Simulation summary

Formula  Space group  System  Method  Energy of formation [eV/atom]  expt.
NaSr2Y2Os6Si6  I4/mmm, No. 139  -  DFT-r2SCAN  -0.63  -
ScZr2TlC2S2  R-3m, No. 166  -  DFT-r2SCAN  -1.10  -
Rb3Y18Sn4Se17  C2/m, No. 12  -  DFT-PBEsol  -1.64  -
LiZn2InTe4  I-4, No. 82  -  DFT-HSE06  -0.69  -
Pa4Tc7Ge6  Im-3m  -  DFT-PBEsol  -0.60  -
Y2ThGe2Te  Pmmn, No. 59  -  DFT-r2SCAN  -1.02  -
ordered Ga0.25Al0.75Te  P3m1, No. 156  -  r2SCAN+rVV10  -0.44  -
bismuth uranate (Bi2UO6)  P-3m1, No. 164  -  DFT-r2SCAN  -2.21  -
Ba2Al2Se5  Pbca, No. 61  -  r2SCAN+rVV10  -1.72  -
BaCu6CdIn6O14  R-3  -  DFT-HSE06  -1.27  -
Ir2Ga2Si  Pbcn, No. 60  -  DFT-r2SCAN  -0.54  -
Lu4CoIr3  Im-3m, No. 229  -  DFT-r2SCAN  -0.85  -
Ba7V4O17  R-3m, No. 166  -  DFT-r2SCAN  -3.03  -
tetragonal lutetium pyrogermanate  -  -  DFT-r2SCAN  -2.82  -
DyScS3  Pnma  -  r2SCAN+rVV10  -2.33  -
LiMnPd14S16  Cm, No. 8  -  DFT-r2SCAN  -0.52  -
Y2NiRhAs2  Pmmn  -  DFT-r2SCAN  -1.19  -
TaS3  C2/m  no spin  r2SCAN+rVV10  -0.94  -
Li7Sr8Mg3Ga8Al14N31  P1  -  DFT-r2SCAN  -1.08  -
Mg2InN  P6_3/mmc, No. 194  -  DFT-r2SCAN  -0.57  -
CsPd2Sb2  C2/m, No. 12  -  DFT-r2SCAN  -0.57  -
nickel ditelluride (NiTe2)  Pnnm, No. 58  -  DFT-r2SCAN  -0.16  NiTe2 (P-3m1): formation enthalpy = -21 kcal/mol (298 K)
Lu8Hf3Se18  C2, No. 5  -  r2SCAN+rVV10  -1.89  -
B6O3N4  P-62m, No. 189  -  DFT-r2SCAN  -1.82  -